orthorhombic BiAgPd<sub>3</sub>Ni<sub>3</sub> (space group Amm2) was studied in DFT-PBEsol, where its ΔH<sub>mix</sub> relative to Pd<sub>6</sub>AgBi (P4/mmm) and Ni<sub>6</sub>AgBi (P4/mmm) equals 32.86 meV per atom, its isotropic Poisson ratio (VRH) equals 0.375, its isotropic aggregate V<sub>P</sub> equals 4.401 km/s, its transverse sound velocity v<sub>t</sub> of the polycrystalline aggregate equals 1.966 km/s and its elastic Debye temperature θ<sub>D</sub> equals 271.6 K.